Computed values

crystal	case	method	remark	tantalum-bromine distance in the transition-state geometry, for the bond that forms [Å]	Ta–Br separation at the saddle point (shortest of 4 bonds broken in the reaction) [Å]	Ta–Br separation at the saddle point (longest of 4 bonds broken in the reaction) [Å]	ν_imag of the transition state (lower bound) [cm-1]
Br-covered Ta(110) (3.3 Br atoms per nm² on the terrace)	etch step *TaBr3 + *Br → TaBr4(g) (the Ta is an adatom, and takes Br from the terrace), surface area of 1.23 nm² per cell	r2SCAN+rVV10	a structure isn't fully relaxed; its electronic state is in doubt; the saddle may be that of another motion	3.93	2.60	4.21	44